formula  symmetry  system  functional  result
Cs2Cd2SPo2  C2/m, No. 12  +3% uniaxial deformation along [001]  hybrid DFT (HSE06)  frequency of the lowest Γ-point optical mode (negative values denote imaginary frequencies) 30.26 cm-1
TaRuCo  P6_3/mmc, No. 194  -1.5% uniaxial deformation along [0001]  DFT (r2SCAN)  frequency of the lowest Γ-point optical mode (negative values denote imaginary frequencies) 91.68 cm-1
ordered Zr0.5Hf0.5N  Pmma, No. 51  -  SevenNet-0 (machine-learned potential)  frequency of the lowest Γ-point optical mode (negative values denote imaginary frequencies) 111.3 cm-1
SnPbSi  P3m1, No. 156  -  DFT (r2SCAN)  frequency of the lowest Γ-point optical mode (negative values denote imaginary frequencies) 25.44 cm-1
KScS2  P-3m1, No. 164  -  hybrid DFT (HSE06)  frequency of the lowest Γ-point optical mode (negative values denote imaginary frequencies) 96.45 cm-1
ordered In0.625Al0.375As  Cm, No. 8  -  MACE-MPA-0 (machine-learned potential)  frequency of the lowest Γ-point optical mode (negative values denote imaginary frequencies) 37.58 cm-1
Zn2Al2S2Se3  P-3m1, No. 164  -  HSE06+D3  frequency of the lowest Γ-point optical mode (negative values denote imaginary frequencies) -40.62 cm-1
wolframite indium orthotantalate  P2/c, No. 13  (001) plane strained biaxially by -1%  DFT (PBEsol)  frequency of the lowest Γ-point optical mode (negative values denote imaginary frequencies) 106.0 cm-1
InTiF5  Imm2, No. 44  -  DFT (PBEsol)  frequency of the lowest Γ-point optical mode (negative values denote imaginary frequencies) 20.58 cm-1; orientationally averaged electronic relative permittivity εr,∞ 3.053; directionally averaged long-wavelength refractive index 1.747
Y2IrSi  Amm2, No. 38  +2% uniaxial deformation along [001]  DFT (PBEsol)  frequency of the lowest Γ-point optical mode (negative values denote imaginary frequencies) 93.45 cm-1
AgInCl4  I-4  at 6 GPa  PET-MAD-S 1.6+D3(BJ) (machine-learned potential)  frequency of the lowest Γ-point optical mode (negative values denote imaginary frequencies) 32.91 cm-1
mercury(II) telluride  P3_221, No. 154  (11-20) biaxial strain, ε∥ = +2%, ε⊥ = 0  DFT (PBEsol)  frequency of the lowest Γ-point optical mode (negative values denote imaginary frequencies) 17.36 cm-1
AgCuHgSiSe4  I-4, No. 82  -  DFT (PBEsol)  frequency of the lowest Γ-point optical mode (negative values denote imaginary frequencies) 24.74 cm-1; isotropic average of the lattice thermal conductivity tensor at room temperature 0.881 W/m-K; lattice thermal conductivity parallel to c (300 K) 0.760 W/m-K; average lattice thermal conductivity of the isotopically pure crystal at room temperature 0.886 W/m-K
CaAgCu4  F-43m, No. 216  -  PET-MAD-S 1.6 (machine-learned potential)  frequency of the lowest Γ-point optical mode (negative values denote imaginary frequencies) 97.94 cm-1
ordered Si0.5Sn0.5  Cm, No. 8  pressure: 3 GPa  DFT (LDA)  frequency of the lowest Γ-point optical mode (negative values denote imaginary frequencies) 46.65 cm-1
La2PtGe3  Imm2, No. 44  at the lattice parameters of La2PtSi3  DFT (r2SCAN)  frequency of the lowest Γ-point optical mode (negative values denote imaginary frequencies) 33.03 cm-1
Rb2ThAu2Se4  C2/m  -  DFT (r2SCAN)  frequency of the lowest Γ-point optical mode (negative values denote imaginary frequencies) 24.95 cm-1
In3Al3NP5  P3m1  at 1.5 GPa  DFT (r2SCAN)  frequency of the lowest Γ-point optical mode (negative values denote imaginary frequencies) 39.10 cm-1
Sn2GeSSe5  P3m1, No. 156  -  r²SCAN+rVV10  frequency of the lowest Γ-point optical mode (negative values denote imaginary frequencies) 18.41 cm-1
SnCl3  C2/m, No. 12  -  HSE06+D3  frequency of the lowest Γ-point optical mode (negative values denote imaginary frequencies) 18.13 cm-1
ordered LaIn0.5Ga1.5Al2  Amm2, No. 38  +0.8% uniaxial deformation along [001]  DFT (PBEsol)  frequency of the lowest Γ-point optical mode (negative values denote imaginary frequencies) 70.29 cm-1
NaIn2I3  Immm, No. 71  -  DFT (PBEsol)  frequency of the lowest Γ-point optical mode (negative values denote imaginary frequencies) 16.98 cm-1; orientationally averaged electronic relative permittivity εr,∞ 6.558; directionally averaged long-wavelength refractive index 2.561
ScNbRu4  F-43m, No. 216  -  DFT (PBEsol)  frequency of the lowest Γ-point optical mode (negative values denote imaginary frequencies) 19.57 cm-1
ordered MgS0.25Se0.75  Pmmm, No. 47  -  DFT (r2SCAN)  frequency of the lowest Γ-point optical mode (negative values denote imaginary frequencies) 90.50 cm-1
indium monoantimonide  -  +2% [110] uniaxial strain, lateral dimensions fixed  DFT (r2SCAN)  frequency of the lowest Γ-point optical mode (negative values denote imaginary frequencies) 167.8 cm-1
ordered Cd0.4Hg0.6S0.6Se0.4  Imm2, No. 44  (001) plane strained biaxially by -1.2%  DFT (r2SCAN)  frequency of the lowest Γ-point optical mode (negative values denote imaginary frequencies) 17.02 cm-1
Hf3NbC2N2  P4/mmm  -  DFT (PBEsol)  frequency of the lowest Γ-point optical mode (negative values denote imaginary frequencies) 108.6 cm-1; phonon-limited in-plane resistivity ρab at room temperature 21.94 uOhm cm; c-axis electron-phonon resistivity at room temperature 30.38 uOhm cm; dimensionless electron–phonon coupling λel-ph 0.738; conduction-electron mean free path at room temperature 4.521 nm
AuGaSe2  I-42d, No. 122  at the lattice parameters of AgGaSe2  DFT (PBEsol)  frequency of the lowest Γ-point optical mode (negative values denote imaginary frequencies) -32.15 cm-1
Cd4Zn2SeS3Te2  C2, No. 5  (001) plane strained biaxially by -3%  DFT (r2SCAN)  frequency of the lowest Γ-point optical mode (negative values denote imaginary frequencies) 32.78 cm-1
Zr2Fe2Al  Immm, No. 71  +1.5% uniaxial deformation along [100]  DFT (r2SCAN)  frequency of the lowest Γ-point optical mode (negative values denote imaginary frequencies) 136.9 cm-1
Pd3In  Pm-3m, No. 221  (111) plane strained biaxially by -1.5%  hybrid DFT (HSE06)  frequency of the lowest Γ-point optical mode (negative values denote imaginary frequencies) 118.0 cm-1
Hf6O  P-31m, No. 162  at the lattice parameters of Ti6O  DFT (PBEsol)  frequency of the lowest Γ-point optical mode (negative values denote imaginary frequencies) 88.28 cm-1